Calculations on gaseous AgH (name: silver monohydride) with binary-encounter-Bethe (BEB) theory on Hartree-Fock orbitals with an ωB97M-V threshold (remark: not checked against measurements; Hartree-Fock's electronic state may differ from DFT's) yield a total electron-impact ionization cross section at 70 eV of 5.55 Å², a total electron-impact ionization cross section at 100 eV of 5.49 Å², a total electron-impact ionization cross section at 200 eV of 4.60 Å², a total electron-impact ionization cross section at 500 eV of 2.88 Å² and a total electron-impact ionization cross section at 1000 eV of 1.80 Å². With r2SCAN+rVV10, we obtain for the reaction HF(g) → HF(surface, split or whole) on H-passivated Si(111) slab, one H per top Si atom, with 0.9 HF per square nanometre adsorbed on it (1.15 nm² cell) (remark: this method missed its lab check on metals; a rebuilt layer, which a real surface needn't reach) a mean reaction energy (from zero up to this coverage) of -0.48 eV. Calculations on a nickel substitutional on aluminum in zincblende AlP [F-43m] with r2SCAN (remark: this charge state isn't settled) yield a distance from the Ni atom to its nearest neighbour, P (charge +2) of 2.23 Å and a displacement of the Ni atom from the lattice site (charge +2) of 0.00 Å. Calculations on an isolated Cs⁰–Hf⁰ atom pair (lowest electronic state found, head-on collision, by centre-of-mass energy) with scalar-relativistic CCSD(T) (remark: not checked against measurements) yield a distance of closest approach (at 300 eV) of 1.012 Å.